Simulation summary

We ran transition-state theory on r2SCAN+rVV10 on the reaction [C5H7O2]* + Hf(NMe2)4 → NMe2* + [C5H7O2]Hf(NMe2)3* (Hf(NMe2)4 = tetrakis(dimethylamido)hafnium) at a full inhibitor layer of acetylacetone (enol) (bound by Hacac + OH* → C5H7O2* + H2O; 3.0 per nm²), less one molecule per cell, on hydroxylated monoclinic ZrO2(-111), with 4.5 bridging OH per nm² (1.33 nm² cell, gas at 10 Pa) (remark: not checked against measurements; from a constrained structure, not a true saddle; the constraint may raise the top; the reference layer relaxed to a lower form; the top lies beyond the product, and no barrier on the way was located; with estimated vibrations) and found that its log10 of the prefactor of the reaction from the adsorbed state in s⁻¹ (250 °C) is 7.1.